DFT results

crystal	functional	remark	permeation barrier across the sheet, referenced to the lowest-energy site [eV]
one W atom on a perfect InSe monolayer without a substrate	rev-vdW-DF2 on r²SCAN+rVV10 geometries	not checked against measurements	2.61
1T-SnS$_2$ monolayer, free-standing, with adjacent upper-face and lower-face S vacancies at minimum separation and one Sr atom	rev-vdW-DF2 on r²SCAN+rVV10 geometries	not checked against measurements; may not be converged	2.17
individual Ir atom on a free-standing 1H-MoTe$_2$ monolayer in which O occupies one Te site of the upper Te plane	RPBE on r²SCAN+rVV10 geometries	not checked against measurements; may not be converged	1.28
single Ag atom on free-standing graphene with a 3-atom vacancy cluster (trivacancy)	RPBE on r²SCAN+rVV10 geometries	not checked against measurements; leaving the opening costs more	0.36
lone molybdenum (Mo) atom on free-standing pristine monolayer 1H-WSe$_2$, lattice stretched 2% in both in-plane directions	HSE06+rVV10 on r²SCAN+rVV10 geometries	not checked against measurements; the top is a crossing of two electronic states; assumes that the spin changes freely	2.61
one Hf atom on free-standing pristine monolayer 1T-PtS2	RPBE on r²SCAN+rVV10 geometries	not checked against measurements	2.87
single tungsten adatom on suspended monolayer WS$_2$ (1H polytype) without defects	HSE06+rVV10 on r²SCAN+rVV10 geometries	not checked against measurements; assumes that the spin changes freely; a lower state that displaces an atom of the sheet isn't counted	2.52
one niobium atom on an unsupported 1T-phase PtS$_2$ monolayer with one sulfur vacancy on the upper side	rev-vdW-DF2 on r²SCAN+rVV10 geometries	not checked against measurements; assumes that the spin changes freely; a lower state that displaces an atom of the sheet isn't counted	1.87
one V atom on free-standing monolayer 1T-SnS2 with two S vacancies, one in each face and as close as they can be	RPBE on r²SCAN+rVV10 geometries	not checked against measurements; may not be converged; assumes that the spin changes freely; a lower state that displaces an atom of the sheet isn't counted	1.51
Pt/GaS monolayer with one upper-face S monovacancy (one Pt atom, no substrate)	RPBE on r²SCAN+rVV10 geometries	not checked against measurements; the path crosses beside the opening	4.12
one Zn atom on free-standing monolayer GaS with one S vacancy in the upper face	HSE06+rVV10 on r²SCAN+rVV10 geometries	not checked against measurements; a lower state that displaces an atom of the sheet isn't counted	1.94
one Al atom on free-standing pristine monolayer 1T-PtS2	HSE06+rVV10 on r²SCAN+rVV10 geometries	not checked against measurements	2.87
one Ta atom on a perfect GaSe monolayer without a substrate	rev-vdW-DF2 on r²SCAN+rVV10 geometries	not checked against measurements; the highest hop lies on one face, not in the crossing; a lower state that displaces an atom of the sheet isn't counted	3.36
one yttrium atom on an unsupported 1T-phase PtS$_2$ monolayer with one sulfur vacancy on the upper side	rev-vdW-DF2 on r²SCAN+rVV10 geometries	not checked against measurements	2.03
one Pt adatom on 6% biaxially tensile-strained free-standing monolayer 1H-MoS$_2$ with two S vacancies, one on each face, as near as they can be	RPBE on r²SCAN+rVV10 geometries	not checked against measurements; this method shows no barrier at that structure	-0.05
single titanium adatom on suspended monolayer MoSe$_2$ (1H polytype) without defects	HSE06+rVV10 on r²SCAN+rVV10 geometries	not checked against measurements; assumes that the spin changes freely; a lower state that displaces an atom of the sheet isn't counted	1.71
one iridium atom on free-standing monolayer 1H-MoSe$_2$ with one molybdenum vacancy	rev-vdW-DF2 on r²SCAN+rVV10 geometries	not checked against measurements; leaving the opening costs more	4.38
one Ir atom on defect-free freestanding single-layer 1T-PtSe$_2$	r²SCAN+rVV10	not checked against measurements; may not be converged; a lower state that displaces an atom of the sheet isn't counted	1.59
one Re atom on free-standing monolayer h-BN with a single B vacancy whose 3 rim atoms are replaced by O	RPBE on r²SCAN+rVV10 geometries	not checked against measurements; the top is a crossing of two electronic states; assumes that the spin changes freely	2.07
lone aluminum (Al) atom on free-standing pristine monolayer 1H-WSe$_2$, lattice stretched 6% in both in-plane directions	RPBE on r²SCAN+rVV10 geometries	not checked against measurements	1.73
one Mn atom on a perfect InSe monolayer without a substrate	HSE06+rVV10 on r²SCAN+rVV10 geometries	not checked against measurements; the top is a crossing of two electronic states; may not be converged	0.61
one Rh atom on free-standing pristine monolayer 1H-MoTe2	RPBE on r²SCAN+rVV10 geometries	not checked against measurements	1.44
one Sb atom on free-standing monolayer 1H-WSe2 with one W vacancy	RPBE on r²SCAN+rVV10 geometries	not checked against measurements; assumes that the spin changes freely; leaving the opening costs more	2.39
Zn/GaSe monolayer with one upper-face Se monovacancy (one Zn atom, no substrate)	HSE06+rVV10 on r²SCAN+rVV10 geometries	not checked against measurements; a lower state that displaces an atom of the sheet isn't counted	2.14